Task: estimate the HSE result for orthorhombic ordered Mg$_{0.8}$Zn$_{0.2}$Se (space group Cmc2$_{1}$, No. 36).
Answer: theoretical least direct gap 3.30 eV, density 3.60 g/cm³ and energy above competing phases 7 meV/atom

Task: estimate the r²SCAN result for trigonal Ba$_{3}$CaIr$_{2}$O$_{9}$ (space group P$\bar{3}$m1, No. 164) (remark: the magnetic order is undecided).
Answer: largest atomic moment 0.82 μB, magnetisation 0.22 T, size of the spin polarisation at Fermi level 100 % and lead of parallel spins over the best other order 1 meV per magnetic atom

Q: What does isotropic Eliashberg theory in r2SCAN give for Ti$_{2}$ZnN MAX phase (spin-orbit: if heavy)?
A: The superconducting temperature by isotropic Eliashberg theory is 0.7 K.

Task: estimate the r²SCAN result for the (111) surface of ZnCo2O4 (space group Fd-3m) (no spin).
Answer: surface energy 2.33 J/m²

Task: estimate the r²SCAN result for the (100) layered perovskite Sr$_{2}$MoO$_{4}$ surface.
Answer: surface energy 1.15 J/m²

Q: What does Boltzmann equation in r2SCAN give for tetragonal Ga$_{4}$GeSb$_{2}$Te (space group I$\bar{4}$2m, No. 121)?
A: The share of the lattice thermal conductivity that is tunnelling between modes at 300 K by the Boltzmann equation in r2SCAN is 0.77 %, the ratio of the lattice thermal conductivity in r2SCAN at 300 K in the best direction to that in the worst is 1.08, the lattice thermal conductivity in r2SCAN at 300 K in the worst direction is 12.35 W/(m K), the mean width of the phonons, as a share of their frequency, in r2SCAN at 300 K is 0.7 % and the mean lattice thermal conductivity at 300 K by the Boltzmann equation in r2SCAN is 12.99 W/(m K).

Task: estimate the G0W0@r2SCAN result for A15 Ti$_{3}$Ir.
Answer: lifetime of electrons at 2 eV by G0W0 4.6 fs, inelastic mean free path of electrons at 2 eV by G0W0 1.1 nm, inelastic mean free path of electrons at 5 eV by G0W0 0.4 nm, lifetime of holes at 2 eV by G0W0 3.2 fs and inelastic mean free path of holes at 2 eV by G0W0 1.1 nm

Q: What does HSE06 with spin-orbit coupling where it matters, averaged at 300 K, over all directions give for ZnSiAsP (space group I212121)?
A: The mean hole mass in HSE06 is 0.467 mₑ.